DFT results

1. HfCl4 adsorbed on Si(111), with one OH on each top Si atom, coverage 0.87 per nm², intact: r2SCAN+rVV10 (remark: not checked against measurements; an idealized termination) adsorption energy (negative if bound) -1.14 eV
2. SiMe3Cl adsorbed on bare α-Al2O3(0001), not dissociated, surface concentration 0.73E14 cm-2: rev-vdW-DF2//r2SCAN+rVV10 (remark: not checked against measurements; at best metastable, as a reacted form is lower in r2SCAN+rVV10) adsorption energy (negative if bound) -1.01 eV
3. atomic H adsorbed on α-cristobalite SiO2(101) with 4.9 Cl per nm², at an adsorbate coverage of 0.61 per square nanometre: RPBE-D3//r2SCAN+rVV10 (remark: not checked against measurements) adsorption energy (negative if bound) -0.03 eV, adsorption energy (against half a free H2 molecule) 2.25 eV
4. CO adsorbed on Ir(211) precovered with 3.7 O per nm², 1.09 nm² cell: RPBE//rev-vdW-DF2 (remark: the same calculation in rev-vdW-DF2 missed its lab check on clean surfaces) adsorption energy (negative if bound) -1.60 eV, change in adsorption energy from the clean surface (positive if weaker) 0.54 eV
5. CH2CO adsorbed on Mo(111): rev-vdW-DF2 (remark: this method missed its lab check) adsorption energy (negative if bound) -2.68 eV, formation energy (against CH4(g), H2O(g) and H2(g)) 1.19 eV
6. SiMe4 adsorbed on Ge(100)-(2×1), with one H on each dimer atom, coverage 0.78 per nm², intact: ωB97M-V//r2SCAN+rVV10 (remark: not checked against measurements) adsorption energy (negative if bound) -0.37 eV
7. AlMe3 adsorbed on chlorinated monoclinic HfO2(-111), with 2.3 terminal Cl and 6.9 bridging Cl per nm², coverage 0.76 per nm², intact: RPBE-D3//r2SCAN+rVV10 (remark: not checked against measurements; counts from the monomer, though the vapour can be largely dimers) adsorption energy (negative if bound) -0.54 eV
8. ZrCl4 on the (111) face of fluorinated bixbyite In2O3 with 3.4 bridging F/nm², not dissociated, surface concentration 0.56E14 cm-2: r2SCAN+rVV10 (remark: not checked against measurements; a bond of the surface opens) adsorption energy (negative if bound) -2.71 eV